According to rVV10, neutral antisite Te on the Nb sublattice in NbTe5 (space group Cmcm, #63) (36-atom cell) has a density of states within about 0.4 eV of the Fermi level of 0.512 states/eV per atom.